{"compound": "monoclinic Cu₂CdGeS₄", "space_group": "Pc, #7", "method": "r2SCAN+rVV10", "bulk modulus [GPa]": 79}
{"compound": "tetragonal BaMg₄Ge₂", "space_group": "P4₂/mnm, #136", "method": "DFT (r2SCAN)", "bulk modulus [GPa]": 46}
{"compound": "TcZn8Si7Sb16", "space_group": "I-4", "method": "DFT (PBEsol)", "bulk modulus [GPa]": 57}
{"compound": "Re3Fe13", "space_group": "Amm2", "method": "DFT (r2SCAN)", "bulk modulus [GPa]": 218}